Calculations on the (001) surface of LaBrI2 (P21/m) (15.0 Å film) with HSEsol+SOC (remark: doubtful: it includes the strain energy of another functional's geometry) yield an E_surf of 0.07 J/m². Calculations on CaHgI2 (R-3m) with HSE06 yield a calculated VBM–CBM gap of 4.22 eV. With HSE06, we obtain for the Cu_S^0 defect in Cs2Cu2SSe (Amm2, orthorhombic) (36-atom cell) a calculated largest spacing between adjacent energy levels near the Fermi level of 1.350 eV, a calculated occupied-unoccupied gap of 0.995 eV, a net spin magnetisation per cell of 1 μ_B and a maximum local spin moment of 0.104 μ_B. Calculations on Ga3AlP4 (P3m1, trigonal) with PBEsol yield a calculated largest spacing between adjacent energy levels near the Fermi level of 1.303 eV and a calculated occupied-unoccupied gap of 1.303 eV. Calculations on a neutral Pt-on-Ge antisite (next to 1 Ni and 8 Pt) in Pt5NiGe3 (Cm) (27-atom cell) with r2SCAN yield an average outward relaxation of the first-neighbor shell around the defect of 0.152 Å. Calculations on the Cu_Pd defect in PdNi4AlP (P4/mmm, tetragonal) (1 in 4) with r2SCAN yield a mean density of states in a window of roughly ±0.4 eV centred on E_F of 0.316 states/eV per atom. With PBEsol, we obtain for the W_V defect in MnBiVO5 (P-1, triclinic) (1 in 4) a net spin magnetisation per cell of 1 μ_B and a maximum local spin moment of 4.054 μ_B. With r²SCAN+SOC, we obtain for the Pt2Cu(001) surface (I4/mmm, tetragonal) (16.7 Å film) an E_surf of 2.03 J/m². With r2SCAN, we obtain for a (110)-oriented slab of Sc2Au3Ag (about 12 Å thick, with Zn for the outermost Ag) a mean density of states in a window of roughly ±0.2 eV centred on E_F of 0.478 states/eV per atom. Calculations on the V5Mn6Ge(010) surface (Cmmm, orthorhombic) (18.1 Å film) with r²SCAN+rVV10 (remark: doubtful) yield a work function Φ of 4.74 eV. Calculations on In2Ga3AlP4Sb2 (Cm, monoclinic) with HSE06 (remark: doubtful: it includes the strain energy of another functional's geometry) yield an In5AlP4Sb2–Ga5AlP4Sb2 mixing energy (Cm endmembers as reference) of 11.52 meV per atom. Calculations on the (10-10) surface of Y3CuAl3Si2 (P-62m) (11.9 Å film) with HSE06 yield a work function Φ of 2.94 eV. Calculations on AlInO2 (I4mm, tetragonal) with SG4 yield an average volume per atom of 15.0 Å³/atom. With BEEF-vdW, we obtain for the CrRuIrGa(110) surface (F-43m, cubic) (4.2 Å film) (remark: not the ground state) a spin polarisation near the Fermi level of 25.26 % and a maximum local spin moment of 0.675 μ_B. Calculations on the Mg4ZnSe5(11-20) surface (R3m, rhombohedral) (4.1 Å film) with HLE17 yield a calculated minimum direct energy gap of 3.484 eV. With r²SCAN+SOC, we obtain for the Al_B defect in CrB-type NbB (Cmcm, orthorhombic) (1 in 14) a mean density of states in a window of roughly ±0.4 eV centred on E_F of 0.237 states/eV per atom. With r2SCAN, we obtain for Co3PdNi3 (I4mm, tetragonal) a mean density of states in a window of roughly ±0.4 eV centred on E_F of 0.956 states/eV per atom, a spin polarisation near the Fermi level of -69.72 % and a maximum local spin moment of 2.071 μ_B. Calculations on the Ni2B(001) surface (Pnma, orthorhombic) (9.3 Å film) with r²SCAN+rVV10 yield a work function Φ of 4.95 eV. With revTPSS, we obtain for the V_Pt^0 defect in cubic Laves phase YbPt2 (24-atom cell, Yb-rich) (remark: doubtful: it includes the strain energy of another functional's geometry) a defect formation energy of 1.22 eV. Calculations on a sheet of TiCl2 (Fmm2) (2 layers) with r²SCAN+D3(BJ) yield a conduction band minimum below the vacuum level of 3.38 eV. Calculations on the Pd_Co defect (site 4 of 7) in Co7NiCu4 (P3m1, trigonal) (14.3% Pd) with r2SCAN yield a mean density of states in a window of roughly ±0.4 eV centred on E_F of 0.632 states/eV per atom, a net spin magnetisation per cell of 11.29 μ_B and a maximum local spin moment of 1.966 μ_B. Calculations on the (0001) surface of ZrTi2Ni9 (R-3m) (12.5 Å film) with HSE06 yield a mean density of states in a window of roughly ±0.2 eV centred on E_F of 0.211 states/eV per atom. With WC, we obtain for a vanadium-on-Nb substitution (site 2 of 2) in Nb2TiSiC4 (P3m1, trigonal) (1 in 8) a mean density of states in a window of roughly ±0.4 eV centred on E_F of 0.437 states/eV per atom. With rVV10, we obtain for a sheet of ZrPtSSe3 (Pm) (2 layers) a calculated VBM–CBM gap of 0.44 eV. Calculations on the MoPtNi2(100) surface (I4/mmm, tetragonal) (5.6 Å film) with LDA yield a mean density of states in a window of roughly ±0.2 eV centred on E_F of 1.169 states/eV per atom. Calculations on the Cu_Ru defect (site 2 of 3) in Ru5Rh2Al7 (P2/m, monoclinic) (1 in 10) with AM05 (remark: doubtful: it includes the strain energy of another functional's geometry) yield a ΔE_sub of 0.15 eV. With HSE06, we obtain for the MnFe4PtNi2(010) surface (Cm, monoclinic) (6.8 Å film) (remark: doubtful: it includes the strain energy of another functional's geometry) an E_surf of 1.80 J/m². With LDA, we obtain for the Rh2In5(100) surface (C2/m, monoclinic) (13.2 Å film) (remark: doubtful: it includes the strain energy of another functional's geometry) an E_surf of 1.30 J/m². With LDA, we obtain for CsRbSn2O3 (R-3m, rhombohedral) a calculated largest spacing between adjacent energy levels near the Fermi level of 0.999 eV and a calculated occupied-unoccupied gap of 0.999 eV. Calculations on a nanosheet of Cu2HfSe3 (P21/m, monoclinic) (2 layers) with r²SCAN+D3(BJ)-ATM yield a cleavage energy of 0.31 J/m². Calculations on the Zn_i^0 defect in Sr4Zn (I4/mmm, tetragonal) (25-atom cell, Zn-rich) with MACE-MPA-0 (machine-learned potential) yield a defect formation energy of 0.10 eV. With PBEsol, we obtain for the Ti_Sr^0 defect in SrCuTiH6 (F-43m, cubic) (36-atom cell) an average outward relaxation of the first-neighbor shell around the defect of 0.112 Å and a largest displacement magnitude among host-lattice atoms of 0.321 Å.